* amorphous 1:4:1 indium-gallium-zinc oxide, In atom (with a share of the trapped electrons; neighbours O at 2.25, 2.26, 2.28 and 2.28 Å; nearest metal Ga at 2.93 Å; 4.62 Å from the defect) at interstitial H (charge -1; as a hydroxyl; nearest metals Ga at 2.4 Å, In at 2.7 Å, Ga at 3.0 Å, Ga at 3.3 Å and Ga at 3.4 Å): r2SCAN meta-GGA (remark: such values missed their lab check, which had only other elements; a learned potential made the glass; metals trap two of the electrons, and in HSE06 such forms are almost never as stable as charge +1; includes a lasting rearrangement of the glass; the sign means little, as η is near 1) ¹¹⁵In quadrupolar coupling constant C_Q 174 MHz, quadrupole asymmetry parameter η 0.98